When a 2D sheet of WMoSe3Te is calculated with PBE, the computed smallest direct gap is 1.288 eV.